At the vdW-DF3-opt2 level, BaMn₂Sb₂ [I4/mmm] (remark: in its own antiferromagnetic order) shows a net magnetization of 0.00 μ_B/atom. At the optB86b-vdW level, CoCO3 [R-3c] (remark: in its own antiferromagnetic order) shows a net magnetization of 0.00 μ_B/atom. Experimentally, GdFe2 (Fd-3m) has a saturation moment per atom of 1.2 μB (C15 Laves (MgCu2 type)). According to RPBE, C15 GdFe2 [Fd-3m] has a net magnetization of 1.13 μ_B/atom. At the revPBE+D3 level, CoSb2O6 [P42/mnm] (remark: D3 may have made this false; in its own antiferromagnetic order) shows a net magnetization of 0.00 μ_B/atom. At the BLYP level, MnP-type IrSi shows a net magnetization of 0.00 μ_B/atom. According to BLYP, filled skutterudite CeFe₄P₁₂ [Im3̄] has a net magnetization of 0.00 μ_B/atom. At the vdW-DF-cx level, BaFe2Se3 [Pnma] (remark: in its own antiferromagnetic order) shows a net magnetization of 0.00 μ_B/atom. According to HSE06, BaY2CuO5 [Pnma] (remark: in its own antiferromagnetic order) has a net magnetization of 0.00 μ_B/atom.